crystal & space group & system & theory & work function [eV] \\
\hline
(110) Y2AuAg3 surface & No. 99 & t_film = 5.2 Å & r2SCAN+SOC & 3.37 \\
(001) Ca2MnN3 surface & No. 2 & t_film = 17.3 Å & PBEsol & 3.01 \\
Rh3In4 & R-3m & (0001) surface, 7.2 Å film & PBEsol & 4.22 \\
CrPd3Cu3 & - & (0001) film, about 11 Å thick (on the ordered crystal's own axes), with V for the outermost Cr & PBEsol & 4.96 \\